Computed values

formula & space group & case & method & remark & formation energy [eV] \\
\hline
Y$_{8}$SiSe$_{3}$S$_{4}$ & R-3m & neutral sulfur vacancy (site 2 of 2), 32-atom supercell, referenced to the pure elements & DFT-HSE06 & doubtful: it includes the strain energy of another functional's geometry & 4.66 \\
GeO2 & I-42d & neutral O vacancy, 24-atom cell, Ge-rich & rev-vdW-DF2 & - & 0.43 \\